[r2SCAN+U, with HSE06's ε∞] infinite-layer CaCuO2: frequency of the highest optical mode at the Γ point (LO–TO splitting included) = 715 cm-1, static birefringence = 0.06
[r2SCAN+U, with HSE06's ε∞] Cr2Ti2O7 (P-1): frequency of the highest optical mode at the Γ point (LO–TO splitting included) = 875 cm-1, static birefringence = 1.63
[r2SCAN+U, with HSE06's ε∞] CaCo3Ti4O12 (Im-3): frequency of the highest optical mode at the Γ point (LO–TO splitting included) = 780 cm-1, maximum principal refractive index n_max = 2.38
[r2SCAN+U, with HSE06's ε∞] Ba4NiO5 (P4/nmm, tetragonal): frequency of the highest optical mode at the Γ point (LO–TO splitting included) = 520 cm-1, width of the negative-permittivity region between 30 and 330 cm⁻¹ = 151 cm-1
[r2SCAN+U, with HSE06's ε∞] NiNb2O6 (P21/c, monoclinic): frequency of the highest optical mode at the Γ point (LO–TO splitting included) = 864 cm-1, static birefringence = 1.59
[r2SCAN, with HSE06's ε∞] Gd2AlSbO7 (Imma): frequency of the highest optical mode at the Γ point (LO–TO splitting included) = 770 cm-1
[r2SCAN+U, with HSE06's ε∞] Ca2MnO4 (I41/acd): frequency of the highest optical mode at the Γ point (LO–TO splitting included) = 838 cm-1, static birefringence = 1.33
[r2SCAN+U, with PBEsol+U's ε∞] Ba6SrNi2O9 (I4mm): frequency of the highest optical mode at the Γ point (LO–TO splitting included) = 581 cm-1, width of the negative-permittivity region between 30 and 330 cm⁻¹ = 139 cm-1
[r2SCAN+U, with HSE06's ε∞] SrLaGd2Cu2TaO10 (P-1, triclinic): frequency of the highest optical mode at the Γ point (LO–TO splitting included) = 877 cm-1, maximum principal refractive index n_max = 2.20
[r2SCAN+U, with HSE06's ε∞] Ba2NiWO6 (Fm-3m, cubic): frequency of the highest optical mode at the Γ point (LO–TO splitting included) = 814 cm-1, width of the negative-permittivity region between 30 and 330 cm⁻¹ = 46 cm-1
[r2SCAN+U, with HSE06's ε∞] Ca4CrV3O12 (P-1): frequency of the highest optical mode at the Γ point (LO–TO splitting included) = 817 cm-1, maximum principal refractive index n_max = 2.48
[r2SCAN+U, with HSE06's ε∞] CmTiMoO6 (Pna21, orthorhombic): frequency of the highest optical mode at the Γ point (LO–TO splitting included) = 838 cm-1, maximum principal refractive index n_max = 2.42